First-principles data

## a-Te0.38As0.24Se0.23Ge0.15
r2SCAN with HSE06's shift results
remark: a learned potential made the glass; this method failed a lab check: Tauc gap, between like materials
computed Tauc gap: 0.853 eV